First-principles data

When a surface In atom (bonded to 4 O, and to Cl of the adsorbate; 1.4 Å below the adsorbate-free surface's top heavy atom) beside intact adsorbed Si2Cl6 on non-crystalline InGaZnO4 carrying 6.9 OH per nm² of surface (adsorption density 0.86 nm⁻²) is calculated with r2SCAN ΔSCF on r2SCAN+rVV10 geometries (remark: its lab check passed, but had no case like this; one small patch, and a learned potential made the glass; the surface is metastable, as it has a lower form; at best metastable, as a reacted form is lower; a bond of the surface opens), the XPS chemical shift of In 3d5/2 from the substrate component is 1.11 eV, the In 3d5/2 CLS in the initial-state approximation, relative to the substrate peak is 1.01 eV and the final-state contribution to the In 3d5/2 core-level shift relative to the substrate peak is 0.10 eV. We ran PBEsol ΔSCF on r2SCAN+rVV10 geometries on an In atom (in C2H6In; bonded to 2 C, and to 2 Si and 2 Ti of the surface) of reacted InMe3 (split into C2H6In (on Si and Ti) and CH3 (on Si)) on bare C54-TiSi2(001) (coverage 0.64 per nm²) (remark: not checked against measurements; the thin slab distorts; the surface is metastable, as it has a lower form; other products may be lower) and found that its core-level In 3d5/2 binding-energy shift (relative to In bonded to 3 C in gaseous InMe3, after adding the adsorbate-free surface's work function) is -2.51 eV. When a surface In atom (bonded to 3 P, and to C of the adsorbate; 0.1 Å below the adsorbate-free surface's top heavy atom) beside reacted GaMe3 (split into C2H6Ga (on P) and CH3 (on In)) on bare InP(110) (coverage 0.68 per nm²) is calculated with PBEsol ΔSCF on r2SCAN+rVV10 geometries (remark: its lab check passed, but had no case like this; other products may be lower), the XPS chemical shift of In 3d5/2 from the substrate component is -0.34 eV. When an In atom (in CH4InO; bonded to O and C, and to 2 O of the surface) of the adsorbed product of the step O-InMe2* + H2O → O-InMe(OH)* + CH4 (earlier: InMe3 binds at O-H and loses Me as CH4) on (101) face of alpha-cristobalite SiO2 carrying 4.9 hydroxyls per square nanometre as single silanols (adsorption density 0.61 nm⁻²) is calculated with r2SCAN ΔSCF on r2SCAN+rVV10 geometries (remark: not checked against measurements; the product may have lower forms), the XPS chemical shift of In 3d5/2 referenced to In bound to 3 C in gaseous In(CH3)3 is 0.59 eV, the initial-state part of the In 3d5/2 shift (relative to In bonded to 3 C in gaseous InMe3) is 1.01 eV and the final-state (screening) part of the In 3d5/2 shift (relative to In bonded to 3 C in gaseous InMe3) is -0.42 eV. When a surface In atom (bonded to 5 O, and to N of the adsorbate; 1.0 Å below the adsorbate-free surface's top heavy atom) beside the adsorbed product of the step O-H* + Hf(NEtMe)4 → O-Hf(NEtMe)3* + HNEtMe on hydroxyl-terminated bixbyite In2O3(111) with 3.4 bridging OH groups per square nanometer (adsorption density 0.56 nm⁻²) is calculated with r2SCAN ΔSCF on r2SCAN+rVV10 geometries (remark: its lab check passed, but had no case like this; the product may have lower forms), the XPS chemical shift of In 3d5/2 from the substrate component is 0.01 eV, the In 3d5/2 CLS in the initial-state approximation, relative to the substrate peak is 0.00 eV and the final-state contribution to the In 3d5/2 core-level shift relative to the substrate peak is 0.01 eV. When an In atom (bonded to 2 C and Cl) of gaseous chlorodimethylindium (InMe2Cl) (free gas-phase molecule) is calculated with PBEsol ΔSCF on r2SCAN+rVV10 geometries (remark: its lab check passed, but lacked some of these elements), the XPS chemical shift of In 3d5/2 referenced to In bound to 3 C in gaseous In(CH3)3 is 0.94 eV. We ran PBEsol ΔSCF on r2SCAN+rVV10 geometries on an In atom (bonded to 3 Cl, and to 3 Ru of the surface) of intact adsorbed InCl3 on (2×2)-O_hcp/Ru(0001) at θ_O = 0.25 (adsorption density 0.99 nm⁻²) (remark: not checked against measurements; partly dissociated, with a bond stretched by over 18%; at best metastable, as a reacted form is lower) and found that its ΔBE(In 3d5/2) vs. In bonded to 3 Cl in gas-phase InCl3, after adding the work function Φ of the adsorbate-free surface is -3.71 eV. When an In atom (in CH3In; bonded to C, and to 4 Mo of the surface) of reacted InMe3 (split into CH3In (on Mo) and 2 × CH3 (on Mo)) on bare Mo(110) (coverage 0.89 per nm²) is calculated with PBEsol ΔSCF on r2SCAN+rVV10 geometries (remark: not checked against measurements; other products may be lower), the core-level In 3d5/2 binding-energy shift (relative to In bonded to 3 C in gaseous InMe3, after adding the adsorbate-free surface's work function) is -2.24 eV.